DFT results

Be₇GeN₆ (space group C222) by r2SCAN => bulk modulus K 221 GPa
(0001) GeSi₈As₇ surface (space group P-3m1) by r2SCAN => surface formation energy 0.0 J/m²
ordered Ge₀.₅Si₀.₅As (space group R3m) by TASK => calculated TASK lowest direct band gap minus fundamental band gap 1.07 eV
W2Be2C3 (space group P63/mmc) by r2SCAN (remark: metallic, and in good metals electrons carry most of the heat) => average sound velocity vm 5.36 km s⁻¹, highest acoustic velocity v_max over all propagation directions 7.93 km s⁻¹, min. single-crystal sound speed (all directions) 4.59 km s⁻¹, polycrystalline specific acoustic impedance ρv_L 88.9 MRayl, Cahill–Watson–Pohl κL,min at T = 300 K 1.65 W/m-K
VFeCoBe (space group F-43m) by r2SCAN => elastic shear modulus 156 GPa, Young's modulus 386 GPa
CuZnAuI₄ (space group I-4) by DD-r2SCANH with spin-orbit coupling => calculated band gap 2.8 eV
Bi2Nb3Te5 (space group I-43m) by rev-vdW-DF2 => formation enthalpy -0.3 eV per atom
(0001) Li₃BO surface (space group R-3m) by r2SCAN => surface formation energy 0.2 J/m²
LiGaS2 (space group Pna21) by r2SCAN => theoretical density 2.91 g/cm³, energy above the convex hull of competing phases -103 meV atom⁻¹, cohesion energy 3.77 eV per atom; vs lab value: density = 2.94 g/cm³ (calculated X-ray density)
Be₂GeO₄ (space group Pnma) by r2SCAN => atomic volume 9 Å³/atom
RhSbO₄ (space group I4₁md) by HSE06 => calculated band gap 2.0 eV
ordered Ga₀.₂₅Al₀.₇₅As (space group P-43m) by r2SCAN+rVV10 => net magnetic moment μ 0.0 Bohr magnetons per atom